{"formula": "Al2 As1 Ga1 N2", "sg": "P3m1, No. 156", "xc": "LAK", "R at 589 nm [%]": 14.21, "n at 589 nm": 2.202, "extinction coefficient κ (λ = 589 nm)": 0.115, "n at 193 nm": 2.455, "extinction coefficient κ (λ = 193 nm)": 2.066}